Simulation summary

vdW-DF3-opt1 predicts that TaF4 (tantalum tetrafluoride) in I4/mmm has a density of states within about 0.2 eV of the Fermi level of 0.582 states/eV per atom.

r2SCAN-L predicts that RuSn2 in I4/mcm has a density of states within about 0.2 eV of the Fermi level of 0.630 states/eV per atom.

r2SCAN gives Al3Cu2Ta in P4/mmm a density of states within about 0.2 eV of the Fermi level of 0.347 states/eV per atom, a Drude plasma energy (mean over directions) of 5.016 eV, a Drude plasma energy (in the basal plane) of 5.231 eV, a Drude plasma energy (along c) of 4.555 eV, a resistivity times mean free path, ρλ (mean over directions) of 13.29 10⁻¹⁶ Ω m² and a resistivity times mean free path, ρλ (in the basal plane) of 12.32 10⁻¹⁶ Ω m².

optB88-vdW predicts that Ni5Al3 in Cmmm has a density of states within about 0.2 eV of the Fermi level of 0.509 states/eV per atom.

r2SCAN-L gives GaRuTi in Imma a density of states within about 0.2 eV of the Fermi level of 1.114 states/eV per atom.

r2SCAN gives AgCu2Mg in P4/mmm (cell parameters taken from MgRhCu2) a density of states within about 0.2 eV of the Fermi level of 0.280 states/eV per atom, a mean Fermi velocity of 10.52 10⁵ m/s, a Drude plasma energy (mean over directions) of 8.969 eV, a Drude plasma energy (in the basal plane) of 9.000 eV, a Drude plasma energy (along c) of 8.908 eV and a resistivity times mean free path, ρλ (mean over directions) of 7.464 10⁻¹⁶ Ω m².

r2SCAN+rVV10 gives Co3Fe2Ni in P4mm a density of states within about 0.2 eV of the Fermi level of 0.631 states/eV per atom, a spin polarisation near the Fermi level of -56.79 % and a largest spin moment on one atom of 2.852 μB.

GAM predicts that Fe4Ir in I4/m has a density of states within about 0.2 eV of the Fermi level of 0.561 states/eV per atom, a spin polarisation near the Fermi level of -45.95 % and a largest spin moment on one atom of 2.901 μB.

PBEsol predicts that AgNiP in P-6m2 has a density of states within about 0.2 eV of the Fermi level of 0.659 states/eV per atom, a mean Fermi velocity of 4.052 10⁵ m/s, an elastic constant C11 of 218.0 GPa, an elastic constant C12 of 192.3 GPa, an elastic constant C13 of 93.30 GPa and an elastic constant C33 of 111.5 GPa.

vdW-DF3-opt2 gives Pt2Mo-type Ni2V in Immm a density of states within about 0.2 eV of the Fermi level of 0.864 states/eV per atom and a mean Fermi velocity of 3.499 10⁵ m/s.

rMS-RPBEl gives As2BiLa3 in P-3m1 (cell parameters taken from Y3As2Bi) a density of states within about 0.2 eV of the Fermi level of 0.251 states/eV per atom.

HSE06 gives CaGaTiZn in F-43m a density of states within about 0.2 eV of the Fermi level of 0.508 states/eV per atom, a spin polarisation near the Fermi level of 32.86 % and a largest spin moment on one atom of 1.425 μB.